Q: What does HSE06-D3(BJ)//r²SCAN+rVV10 give for the etch step (*Si)2(*SiCl)SiCl + HF(g) → (*Si)2(*SiCl)SiF + HCl(g) (HF replacing Cl) on Cl/Si(100)-(2×1) with Cl-Si-Si-Cl dimers (cell area 1.18 nm²) (remark: r2SCAN+rVV10 missed its lab check on barriers)?
A: The activation energy from the adsorbed state is 1.23 eV, the ΔE_TS vs. isolated reactants is 1.10 eV and the reverse barrier from the adsorbed products is 1.31 eV.

Task: estimate the ωB97M-V//r²SCAN+rVV10 result for the reaction O-H* + MoCp2H2 → O-MoH(C5H5)2* + H2 (MoCp2H2 = bis(cyclopentadienyl)dihydridomolybdenum) on methyl-terminated amorphous SiO2 with residual OH (2.8 Si-CH3 and 1.4 OH per nm²), a model of SiOCH (surface cell area 1.45 nm²) (remark: r2SCAN+rVV10 missed its lab check on barriers; one patch of a glass that a learned potential made; the slab may have a lower form).
Answer: activation barrier from the adsorbed state 2.03 eV and saddle-point energy relative to the isolated reactants 1.08 eV